First-principles data

r2SCAN+rVV10 gives tetragonal GdSbTe (P4/nmm) a heat of formation of -1.31 eV per atom.
r2SCAN meta-GGA gives tetragonal TlLaTiO4 (P4/nmm) a net spin moment of 0.00 μB/atom.